formula & symmetry & system & theory & V/N [Å3/atom] \\
\hline
Mn6AlGe & P4/mmm & - & DFT (r2SCAN) & 13.9 \\
Al8YLa7O24 & Pm-3m & - & hybrid DFT (HSE06) & 10.7 \\
CdCu2GeTe3Se & Cm & - & HSE06+D3 & 26.0 \\
Mg2Ag5Ga3 & P4/mmm & - & DFT (r2SCAN) & 17.4 \\
Cu2GeTe2S & Cc & - & r2SCAN+rVV10 & 23.3 \\
RbInTe2 & I4/mcm & - & DFT (r2SCAN) & 37.4 \\
MnNiAg2O4 & P2/c & - & r2SCAN+U & 11.8 \\
Hg2GeSiP4 & I-4 & - & DFT (r2SCAN) & 21.7 \\
B1 calcium polonide & - & - & DFT (r2SCAN) & 35.0 \\
BeAg2SiSe4 & I-4 & - & hybrid DFT (HSE06) & 22.4 \\
CaTiS3O12 & R3c & - & DFT (r2SCAN) & 14.6 \\
Ni24ZnSr23O72 & Cm & NSP calculation & r2SCAN+U & 12.0 \\